Simulation summary

Q: What does hybrid DFT (HSE06) give for ZnGaAl2SiN5 [P21]?
A: The calculated energy gap is 4.6 eV.

Q: What does hybrid DFT (HSE06) give for triclinic Mo3Hg2I7Cl [P-1, #2]?
A: The calculated energy gap is 2.3 eV.